Computed values

Q: What does HSE06 on r2SCAN+rVV10 geometries give for tetragonal (P42/nmc) Hf0.5Zr0.5O2 with Cr on 18.8% of the cation sites and compensating vacancies on 4.69% of the O sites (stress-free, one quasi-random Hf13Zr13Cr6O61 cell) (remark: the same calculation in r2SCAN+rVV10 missed its lab check; the tetragonal cell is distorted, and is tetragonal only on average; an electronic state is unsure)?
A: The energy referenced to the polar Pca21 structure is -0.9 meV per formula unit.

Q: What does DFT-PBEsol give for t-Hf0.5Zr0.5O2 (space group P42/nmc) co-doped with 3.12% Al and 3.12% Gd on cation sites plus 1.56% compensating V_O per O site (fully relaxed, single Hf15Zr15AlGdO63 SQS) (remark: the same calculation in r2SCAN+rVV10 missed its lab check)?
A: The energy referenced to the polar Pca21 structure is 10.2 meV per formula unit.